DFT results

[ωB97M-V//ωB97X-D3(BJ)] the gas-phase dissociation IrF4 → IrF3 + F (remark: not checked against measurements): BDE(0 K) = 3.76 eV
[DFT-LDA] Ti-doped polar orthorhombic Hf₀.₅Zr₀.₅O₂ (Pca2₁) with Ti on 6.25% of cation sites, (001) film, +1% biaxial strain, one Hf₁₅Zr₁₅Ti₂O₆₄ SQS (remark: not checked against measurements): orientationally averaged static dielectric constant, clamped cell = 26.1, static dielectric constant perpendicular to the film plane at constant strain = 26.2, one third of the trace of the optical dielectric tensor = 5.47, static dielectric constant along the long a axis at fixed strain = 22.5, ε22^S (static) = 29.5, static dielectric constant along the polar c axis at fixed strain = 26.2
[ωB97M-V//ωB97X-D3(BJ)] dissociative ionization of gaseous LaH by electron impact to form La⁺ + H + 2 e⁻ (remark: not checked against measurements; spin-contaminated; an atom's spin-orbit lowering may be too small): 0 K thermochemical threshold energy = 8.19 eV
[ωB97X-D3(BJ)] gas-phase TS for protolytic formation of SiF₃OCH₃ from SiF₄ and CH₃OH with release of HF, singlet reaction channel: Si···F separation in the bond undergoing cleavage = 1.92 Å, Mayer bond order of the scissile silicon–fluorine bond = 0.61, H···O separation in the bond undergoing cleavage = 1.18 Å, Mayer bond order of the scissile hydrogen–oxygen bond = 0.48, bond-forming Si···O distance = 1.73 Å, BO_Mayer(Si–O) of the forming bond = 0.88